DFT results

Q: What does PBEsol give for orthorhombic AgAuCu2 (Pmm2) ((001) in-plane biaxial strain of -1%)?
A: The atomic volume is 14 A^3/atom.

Task: estimate the PBE result for CuPt-ordered AsGa2P.
Answer: atomic volume 22 A^3/atom